Computed values

When polar orthorhombic HfO<sub>2</sub> (space group 29) with cation-site In at 6.25% and compensating O vacancies on 1.56% of the O sublattice (in-plane lattice fixed to the polar phase's (001) plane at -2% biaxial strain, most stable orientation of this phase, one Hf<sub>30</sub>In<sub>2</sub>O<sub>63</sub> special quasirandom structure) is calculated with DFT (PBEsol) (remark: not checked against measurements), the energy relative to the polar Pca21 film is -24.4 meV per formula unit.

We ran DFT (PBEsol) on polar orthorhombic HfO<sub>2</sub> (space group 29) with cation-site Ba at 6.25% and compensating O vacancies on 3.12% of the O sublattice (in-plane lattice fixed to the polar phase's (111) plane at 0% biaxial strain, most stable orientation of this phase, one Hf<sub>30</sub>Ba<sub>2</sub>O<sub>62</sub> special quasirandom structure) (remark: not checked against measurements) and found that its energy relative to the polar Pca21 film is 0.0 meV per formula unit.

When Sn-doped polar orthorhombic Hf<sub>0.5</sub>Zr<sub>0.5</sub>O<sub>2</sub> (Pca2₁) with Sn on 6.25% of cation sites (in-plane lattice fixed to the polar phase's (111) plane at -2% biaxial strain, most stable orientation of this phase, one Hf<sub>15</sub>Zr<sub>15</sub>Sn<sub>2</sub>O<sub>64</sub> special quasirandom structure) is calculated with r2SCAN+rVV10 (remark: not checked against measurements), the energy relative to the polar Pca21 film is -0.4 meV per formula unit.

We ran DFT (PBEsol) on t-HfO<sub>2</sub>:Y (P42/nmc) with 6.25% Y on the cation sublattice and 1.56% charge-compensating V_O on the O sublattice (in-plane lattice fixed to the polar phase's (111) plane at +1% biaxial strain, most stable orientation of this phase, one Hf<sub>30</sub>Y<sub>2</sub>O<sub>63</sub> special quasirandom structure) (remark: the same calculation in r2SCAN+rVV10 missed its lab check; the tetragonal cell is distorted, and is tetragonal only on average) and found that its energy relative to the polar Pca21 film is 29.3 meV per formula unit.

When polar orthorhombic (Pca21) ZrO2 with N on 3.12% of the anion sites and compensating vacancies on 1.56% of the O sites (clamped to the polar phase's (001) plane at -2% biaxial strain, in its own lowest orientation, Zr32O61N2 cell) is calculated with DFT (r2SCAN) (remark: not checked against measurements), the energy relative to the polar Pca21 film is -25.0 meV per formula unit.

We ran DFT (r2SCAN) on monoclinic P21/c Hf<sub>0.5</sub>Zr<sub>0.5</sub>O<sub>2</sub> with 3.12% cation-site Sr doping and 1.56% of O sites vacant for charge compensation (in-plane lattice fixed to the polar phase's (111) plane at +3% biaxial strain, most stable orientation of this phase, one Zr<sub>16</sub>Hf<sub>15</sub>SrO<sub>63</sub> special quasirandom structure) (remark: not checked against measurements) and found that its energy relative to the polar Pca21 film is -43.4 meV per formula unit.

We ran DFT (r2SCAN) on monoclinic (P21/c) HfO2 with Y on 12.5% of the cation sites and compensating vacancies on 3.12% of the O sites (clamped to the polar phase's (111) plane at +2% biaxial strain, in its own lowest orientation, one quasi-random Hf28Y4O62 cell) (remark: not checked against measurements) and found that its energy relative to the polar Pca21 film is 6.2 meV per formula unit.

When antipolar Hf<sub>0.5</sub>Zr<sub>0.5</sub>O<sub>2</sub> (Pbca, No. 61) with 3.12% N occupancy of the anion positions and 1.56% of the O positions unoccupied to compensate (in-plane lattice fixed to the polar phase's (111) plane at +2% biaxial strain, most stable orientation of this phase, one Hf<sub>16</sub>Zr<sub>16</sub>O<sub>61</sub>N<sub>2</sub> special quasirandom structure) is calculated with DFT (r2SCAN) (remark: not checked against measurements), the energy relative to the polar Pca21 film is -0.9 meV per formula unit.

We ran DFT (PBEsol) on t-ZrO<sub>2</sub>:Be (P42/nmc) with 3.12% Be on the cation sublattice and 1.56% charge-compensating V_O on the O sublattice (in-plane lattice fixed to the polar phase's (001) plane at 0% biaxial strain, most stable orientation of this phase, one Zr<sub>31</sub>BeO<sub>63</sub> special quasirandom structure) (remark: the same calculation in r2SCAN+rVV10 missed its lab check) and found that its energy relative to the polar Pca21 film is -0.3 meV per formula unit.

When monoclinic HfO<sub>2</sub> (P21/c) alloyed with Al and Nb at 6.25% and 6.25% of the metal sites, respectively (in-plane lattice fixed to the polar phase's (001) plane at 0% biaxial strain, most stable orientation of this phase, one Hf<sub>28</sub>Al<sub>2</sub>Nb<sub>2</sub>O<sub>64</sub> special quasirandom structure) is calculated with HSE06 on r2SCAN+rVV10 geometries (remark: not checked against measurements), the energy relative to the polar Pca21 film is -46.5 meV per formula unit.

We ran DFT (PBEsol) on polar orthorhombic HfO<sub>2</sub> (space group 29) with cation-site Lu at 6.25% and compensating O vacancies on 1.56% of the O sublattice (in-plane lattice fixed to the polar phase's (001) plane at -2% biaxial strain, most stable orientation of this phase, one Hf<sub>30</sub>Lu<sub>2</sub>O<sub>63</sub> special quasirandom structure) (remark: not checked against measurements) and found that its energy relative to the polar Pca21 film is -24.2 meV per formula unit.

When monoclinic P21/c ZrO<sub>2</sub> with 6.25% cation-site La doping and 1.56% of O sites vacant for charge compensation (in-plane lattice fixed to the polar phase's (001) plane at 0% biaxial strain, most stable orientation of this phase, one Zr<sub>30</sub>La<sub>2</sub>O<sub>63</sub> special quasirandom structure) is calculated with DFT-LDA (remark: not checked against measurements), the energy relative to the polar Pca21 film is -10.5 meV per formula unit.

When polar orthorhombic HfO<sub>2</sub> (space group 29) with cation-site Er at 6.25% and compensating O vacancies on 1.56% of the O sublattice (in-plane lattice fixed to the polar phase's (111) plane at 0% biaxial strain, most stable orientation of this phase, one Hf<sub>30</sub>Er<sub>2</sub>O<sub>63</sub> special quasirandom structure) is calculated with r2SCAN+rVV10 (remark: not checked against measurements), the energy relative to the polar Pca21 film is 0.0 meV per formula unit.

We ran DFT (PBEsol) on the antipolar Pbca phase of ZrO<sub>2</sub> (epitaxially strained to the (011) plane of the polar phase at +2% biaxial strain, in its own lowest-energy orientation) (remark: not checked against measurements) and found that its energy relative to the polar Pca21 film is -0.6 meV per formula unit.

We ran DFT (r2SCAN) on polar orthorhombic Hf<sub>0.5</sub>Zr<sub>0.5</sub>O<sub>2</sub> (space group 29) with cation-site Mg at 6.25% and compensating O vacancies on 3.12% of the O sublattice (in-plane lattice fixed to the polar phase's (111) plane at 0% biaxial strain, most stable orientation of this phase, one Hf<sub>15</sub>Zr<sub>15</sub>Mg<sub>2</sub>O<sub>62</sub> special quasirandom structure) (remark: not checked against measurements) and found that its energy relative to the polar Pca21 film is 0.0 meV per formula unit.

We ran r2SCAN+rVV10 on t-HfO<sub>2</sub>:Gd (P42/nmc) with 6.25% Gd on the cation sublattice and 1.56% charge-compensating V_O on the O sublattice (in-plane lattice fixed to the polar phase's (001) plane at +3% biaxial strain, most stable orientation of this phase, one Hf<sub>30</sub>Gd<sub>2</sub>O<sub>63</sub> special quasirandom structure) (remark: this method missed its lab check; the tetragonal cell is distorted, and is tetragonal only on average) and found that its energy relative to the polar Pca21 film is -3.8 meV per formula unit.

When tetragonal (P42/nmc) Hf0.5Zr0.5O2 with Ce on 12.5% of the cation sites (clamped to the polar phase's (111) plane at +2% biaxial strain, in its own lowest orientation, one quasi-random Hf14Zr14Ce4O64 cell) is calculated with r2SCAN+rVV10 (remark: this method missed its lab check; the tetragonal cell is distorted, and is tetragonal only on average), the energy relative to the polar Pca21 film is 9.1 meV per formula unit.

When antipolar orthorhombic (Pbca) ZrO2 with Sc on 12.5% of the cation sites and compensating vacancies on 3.12% of the O sites (clamped to the polar phase's (001) plane at +2% biaxial strain, in its own lowest orientation, one quasi-random Zr28Sc4O62 cell) is calculated with HSE06 on r2SCAN+rVV10 geometries (remark: not checked against measurements; the polar phase is strongly distorted), the energy relative to the polar Pca21 film is -6.6 meV per formula unit.

We ran DFT-LDA on the antipolar Pbca phase of Hf<sub>0.5</sub>Zr<sub>0.5</sub>O<sub>2</sub> (in-plane lattice fixed to the polar phase's (101) plane at -2% biaxial strain, most stable orientation of this phase, one Hf<sub>16</sub>Zr<sub>16</sub>O<sub>64</sub> special quasirandom structure) (remark: not checked against measurements) and found that its energy relative to the polar Pca21 film is -25.0 meV per formula unit.

We ran DFT-LDA on polar orthorhombic (Pca21) HfO2 with La on 6.25% of the cation sites and compensating vacancies on 1.56% of the O sites (clamped to the polar phase's (001) plane at +3% biaxial strain, in its own lowest orientation, one quasi-random Hf30La2O63 cell) (remark: not checked against measurements) and found that its energy relative to the polar Pca21 film is -25.5 meV per formula unit.

We ran DFT-LDA on t-ZrO<sub>2</sub>:Zn (P42/nmc) with 3.12% Zn on the cation sublattice and 1.56% charge-compensating V_O on the O sublattice (in-plane lattice fixed to the polar phase's (111) plane at +2% biaxial strain, most stable orientation of this phase, one Zr<sub>31</sub>ZnO<sub>63</sub> special quasirandom structure) (remark: the same calculation in r2SCAN+rVV10 missed its lab check; the tetragonal cell is distorted, and is tetragonal only on average) and found that its energy relative to the polar Pca21 film is -8.8 meV per formula unit.

We ran r2SCAN+rVV10 on Ti-doped tetragonal HfO<sub>2</sub> (P42/nmc) with 12.5% of the cation sites substituted (in-plane lattice fixed to the polar phase's (111) plane at 0% biaxial strain, most stable orientation of this phase, one Hf<sub>28</sub>Ti<sub>4</sub>O<sub>64</sub> special quasirandom structure) (remark: this method missed its lab check; the tetragonal cell is distorted, and is tetragonal only on average) and found that its energy relative to the polar Pca21 film is 33.0 meV per formula unit.

When Al- and Ta-codoped o-ZrO<sub>2</sub> (Pca2₁), Al at 6.25% and Ta at 6.25% of the cation sublattice (in-plane lattice fixed to the polar phase's (001) plane at -2% biaxial strain, most stable orientation of this phase, one Zr<sub>28</sub>Al<sub>2</sub>Ta<sub>2</sub>O<sub>64</sub> special quasirandom structure) is calculated with DFT (r2SCAN) (remark: not checked against measurements), the energy relative to the polar Pca21 film is -9.4 meV per formula unit.

When HfO<sub>2</sub> + 12.5 at.% Sc (cation basis), orthorhombic Pbca, antipolar, with 3.12% of O sites empty to balance the dopant charge (in-plane lattice fixed to the polar phase's (001) plane at +2% biaxial strain, most stable orientation of this phase, one Hf<sub>28</sub>Sc<sub>4</sub>O<sub>62</sub> special quasirandom structure) is calculated with DFT (PBEsol) (remark: not checked against measurements), the energy relative to the polar Pca21 film is -18.6 meV per formula unit.

We ran DFT (r2SCAN) on Sn-doped m-ZrO<sub>2</sub> (P21/c), 6.25 cat% Sn (in-plane lattice fixed to the polar phase's (001) plane at 0% biaxial strain, most stable orientation of this phase, one Zr<sub>30</sub>Sn<sub>2</sub>O<sub>64</sub> special quasirandom structure) (remark: not checked against measurements) and found that its energy relative to the polar Pca21 film is -36.4 meV per formula unit.

We ran DFT (PBEsol) on ZrO<sub>2</sub> + 6.25 at.% Ba (cation basis), orthorhombic Pbca, antipolar, with 3.12% of O sites empty to balance the dopant charge (in-plane lattice fixed to the polar phase's (111) plane at -2% biaxial strain, most stable orientation of this phase, one Zr<sub>30</sub>Ba<sub>2</sub>O<sub>62</sub> special quasirandom structure) (remark: not checked against measurements) and found that its energy relative to the polar Pca21 film is -30.5 meV per formula unit.

When t-Hf<sub>0.5</sub>Zr<sub>0.5</sub>O<sub>2</sub>:Sc (P42/nmc) with 12.5% Sc on the cation sublattice and 3.12% charge-compensating V_O on the O sublattice (in-plane lattice fixed to the polar phase's (111) plane at +2% biaxial strain, most stable orientation of this phase, one Hf<sub>14</sub>Zr<sub>14</sub>Sc<sub>4</sub>O<sub>62</sub> special quasirandom structure) is calculated with DFT (PBEsol) (remark: the same calculation in r2SCAN+rVV10 missed its lab check; the polar phase is strongly distorted; the tetragonal cell is distorted, and is tetragonal only on average), the energy relative to the polar Pca21 film is -16.2 meV per formula unit.

We ran DFT (r2SCAN) on t-Hf<sub>0.5</sub>Zr<sub>0.5</sub>O<sub>2</sub>:Ca (P42/nmc) with 6.25% Ca on the cation sublattice and 3.12% charge-compensating V_O on the O sublattice (in-plane lattice fixed to the polar phase's (001) plane at +2% biaxial strain, most stable orientation of this phase, one Hf<sub>15</sub>Zr<sub>15</sub>Ca<sub>2</sub>O<sub>62</sub> special quasirandom structure) (remark: the same calculation in r2SCAN+rVV10 missed its lab check; the tetragonal cell is distorted, and is tetragonal only on average) and found that its energy relative to the polar Pca21 film is -0.6 meV per formula unit.

When Hf<sub>0.5</sub>Zr<sub>0.5</sub>O<sub>2</sub>, tetragonal, S.G. P42/nmc, cation sites 6.25% Y and 6.25% Ta (in-plane lattice fixed to the polar phase's (001) plane at 0% biaxial strain, most stable orientation of this phase, one Hf<sub>14</sub>Zr<sub>14</sub>Y<sub>2</sub>Ta<sub>2</sub>O<sub>64</sub> special quasirandom structure) is calculated with DFT-LDA (remark: the same calculation in r2SCAN+rVV10 missed its lab check), the energy relative to the polar Pca21 film is 36.0 meV per formula unit.

We ran HSE06 on r2SCAN+rVV10 geometries on tetragonal (P42/nmc) ZrO2 with Y on 12.5% of the cation sites and compensating vacancies on 3.12% of the O sites (clamped to the polar phase's (111) plane at +2% biaxial strain, in its own lowest orientation, one quasi-random Zr28Y4O62 cell) (remark: the same calculation in r2SCAN+rVV10 missed its lab check; the polar phase is strongly distorted; a more distorted form of the stress-free polar phase is lower; the tetragonal cell is distorted, and is tetragonal only on average) and found that its energy relative to the polar Pca21 film is -32.9 meV per formula unit.

We ran DFT (PBEsol) on La- and Ta-codoped o-Hf<sub>0.5</sub>Zr<sub>0.5</sub>O<sub>2</sub> (Pca2₁), La at 6.25% and Ta at 6.25% of the cation sublattice (in-plane lattice fixed to the polar phase's (001) plane at -2% biaxial strain, most stable orientation of this phase, one Hf<sub>14</sub>Zr<sub>14</sub>La<sub>2</sub>Ta<sub>2</sub>O<sub>64</sub> special quasirandom structure) (remark: not checked against measurements) and found that its energy relative to the polar Pca21 film is -21.4 meV per formula unit.

When t-Hf<sub>0.5</sub>Zr<sub>0.5</sub>O<sub>2</sub>:Gd (P42/nmc) with 12.5% Gd on the cation sublattice and 3.12% charge-compensating V_O on the O sublattice (in-plane lattice fixed to the polar phase's (111) plane at +2% biaxial strain, most stable orientation of this phase, one Hf<sub>14</sub>Zr<sub>14</sub>Gd<sub>4</sub>O<sub>62</sub> special quasirandom structure) is calculated with DFT (PBEsol) (remark: the same calculation in r2SCAN+rVV10 missed its lab check; the polar phase is strongly distorted; the tetragonal cell is distorted, and is tetragonal only on average), the energy relative to the polar Pca21 film is -20.0 meV per formula unit.